First-principles data

We ran r²SCAN on the barium copper silver oxide Ba2CuAg3O4 (C2/m) and found that its effective mass of electrons is 1.09 m₀. We ran HSEsol on Na2LaSbTe2S2 (P2/m) and found that its effective mass of electrons is 0.22 m₀.